crystal & case & method & remark & shortest adsorbate–surface C–Ta distance [Å] \\
\hline
pyrrole adsorbed on bare θ-TaN(0001), ending in Ta & coverage 1.12 per nm², intact & rev-vdW-DF2 & the surface is metastable, as it has a lower form & 2.13 \\